Calculated properties

Compound; System; Functional; Remark; Decimal logarithm of the permeability P (mol m⁻¹ s⁻¹ Pa⁻¹) of that simulation cell in the dilute-gas limit at 25 °C; Decimal logarithm of the permeability P (mol m⁻¹ s⁻¹ Pa⁻¹) of that simulation cell in the dilute-gas limit at 200 °C; Decimal logarithm of the permeability P (mol m⁻¹ s⁻¹ Pa⁻¹) of that simulation cell in the dilute-gas limit at 400 °C
amorphous GeSe2; one Ne atom, at one cell's bottleneck, centred 2.62 Å from the nearest atom of the undisturbed glass, closest contact Ne to Se 2.84 Å; transition-state theory on r²SCAN+rVV10; "not checked against measurements; a learned potential made the glass; uncertain by an order of magnitude or more; a real film may be far more permeable"; -19.3; -17.2; -16.1